Calculated properties

PBEsol predicts that BaPtN [P42/mmc] (+6.75% shear strain between [100] and [001]) has an electronic density of states near the Fermi level (within about 0.2 eV) of 0.284 states/eV per atom, a strain energy of 9.775 meV per atom and a shearing stress (τ) of 2.280 GPa.